pristine (001) facet of m-HfO₂, surface Hf atom (bonded to 6 O; 0.7 Å below the adsorbate-free surface's top heavy atom) beside intact adsorbed Mo(CO)6, coverage 0.95 per nm² | HSE06 ΔSCF on r2SCAN+rVV10 geometries (remark: its lab check passed, but had no case like this; the surface is metastable, as it has a lower form; a bond of the surface opens; less sure for a transition metal in a compound) | ΔEB(Hf 4f7/2) relative to the substrate line -0.46 eV